DFT results

## Si4O5N2 layer on the (001) surface of silicon, Si dangling bond (backed by two N and one O) with added O (charge -1; 2.7 Å into the amorphous Si4O5N2 from the interface; nearest its centre are O at 0.8 Å, Si at 0.8 Å and N at 2.1 Å) in a stack
PBEsol on HSE06 geometries results
remark: atoms' shifts narrowly missed their lab check; one small model of the interface
initial-state shift in the 2p binding energy of one silicon atom caused by the defect centered 2.6 Å away: -0.72 eV
initial-state shift in the 1s binding energy of one oxygen atom caused by the defect centered 2.8 Å away: -1.17 eV
initial-state shift in the 2p binding energy of one silicon atom caused by the defect centered 2.9 Å away: -0.74 eV
initial-state shift in the 1s binding energy of one oxygen atom caused by the defect centered 3.0 Å away: -0.60 eV
initial-state shift in the 1s binding energy of one oxygen atom caused by the defect centered 3.1 Å away: -1.31 eV
initial-state shift in the 2p binding energy of one silicon atom caused by the defect centered 3.5 Å away: -0.45 eV

## surface reaction Mo(CH2CHCH2)4_ads → Mo(CH2CHCH2)3_ads + CH2CHCH2_ads on Mo(110) with a H precoverage of 11.4 × 10¹⁴ atoms/cm², surface cell area 1.75 nm²
r2SCAN+rVV10//rev-vdW-DF2 results
remark: the same calculation in rev-vdW-DF2 missed its lab check on clean surfaces' barriers; any barrier to entering the layer is left out
Ea,app (from the gas-phase reactant): -0.96 eV

## TS1 for Ti-O cleavage of Ti(OH)3-OTi(OH)3 (TiO2 cluster model) by aqueous Cl⁻, 3 further explicit waters, etchant at 1 mol/L, a path on which the metal first binds the new group; at this point: Ti-Cl forms
B3LYP-D4/C-PCM results
magnitude of the unstable-mode frequency: 76 cm^-1

## rutile (titania), Mo interstitial defect (Mo_i)
r2SCAN with HSE06 band edges results
remark: a lower state may be missing; less sure for a partly filled d or f shell; the host's gap is unsure
(+2/+1) defect level above the top of the valence band: 2.68 eV
(+2/+1) defect level below the bottom of the conduction band: 0.70 eV
(+1/0) defect level above the top of the valence band: 2.93 eV
donor ionization energy (+1/0): 0.45 eV

## gas-phase protolytic ligand exchange between RhCl(PF3)2 and (CH3)2NNH2 forming Rh(CH3N(CH3)NH)(PF3)2 and HCl
PBE0-D3(BJ)//ωB97X-D3(BJ) results
remark: the same calculation in ωB97M-V missed its lab check on transition metals' reaction enthalpies
ΔH_rxn at 298 K: -18.6 kJ mol⁻¹

## SrVO3(001)/Pca2_1-ZrO2(001)/SrVO3(001) heterostructure in short circuit with SrO electrode termination at both interfaces, 8 cation layers thick, cubic perovskite SrVO3 electrodes strained to the film, abrupt single-domain model, P relative to cubic fluorite
LDA on r2SCAN+rVV10 geometries results
remark: the same calculation in HSE06 missed its lab check; the electrode is strained by up to 6.3%; sensitive to spin
Φn (P pointing away from the interface): 1.20 eV
n-type Schottky barrier with polarisation pointing towards the interface: 1.78 eV
p-type SBH (polarization away from the interface): 2.59 eV
hole Schottky barrier height with polarization pointing toward the interface: 2.01 eV

## CH3C(CH2)CH2 on the Al/Ru-terminated (110) surface of RuAl
rev-vdW-DF2 results
net QTAIM charge on the adsorbate: -0.49 e
work function change upon adsorption at one adsorbate per 1.01 nm²: -0.62 eV
highest adsorbate normal-mode frequency (harmonic approximation): 3055 cm^-1

## a 3-atom Nb cluster on β-Si3N4(10-10) with 4.5 NH2 and 4.5 NH per nm², lowest form found, unreacted with the surface
DFT-PBEsol results
remark: the same calculation in r2SCAN+rVV10 missed its lab check; may include a change of the surface itself; rests on an intact structure that is metastable against reacting with the surface; the flat form isn't level
dissociation energy for loss of one atom as an isolated adatom: 4.10 eV